Simulation summary

* Dion–Jacobson layered perovskite Ba2CsNb3O10: r2SCAN principal EFG component V_zz at the Cs site 2.04 ×10²¹ V/m², η_Q(Cs) 0.00, magnitude of the Cs quadrupole coupling constant 0.169 MHz, position of the highest-frequency peak in the cesium NQR spectrum 0.036 MHz, principal EFG component V_zz at the Ba site 2.43 ×10²¹ V/m², η_Q(Ba) 0.00
* CaInNi (C2/m): r2SCAN principal EFG component V_zz at the Ca site -2.17 ×10²¹ V/m², η_Q(Ca) 0.03, magnitude of the Ca quadrupole coupling constant 2.14 MHz, position of the highest-frequency peak in the calcium NQR spectrum 0.459 MHz, principal EFG component V_zz at the Ni site 3.19 ×10²¹ V/m², η_Q(Ni) 0.02